Calculated properties

Calculations on MnZnAl3Sb3Te2 in R3m (gap: HSE06, wavelength: 248, thickness: 500) with an independent-particle absorption spectrum (r²SCAN+rVV10, shifted to HSE06's gap) yield a theoretical height of the onset of absorption above the band gap of 0.51 eV, a refractive index at 248 nm of 2.46 and a birefringence at 248 nm of 0.147.